Calculated properties

When HfZrBi4 [P2/m] is calculated with r2SCAN+rVV10, the number of electrons in occupied 5d states per Hf atom is 3.0, the occupied Hf 5d band center relative to the Fermi level is -1.70 eV, the number of electrons in occupied 4d states per Zr atom is 3.1, the occupied Zr 4d band center relative to the Fermi level is -1.58 eV, the number of electrons in occupied 6s states per Bi atom is 1.8 and the occupied Bi 6s band center relative to the Fermi level is -10.79 eV.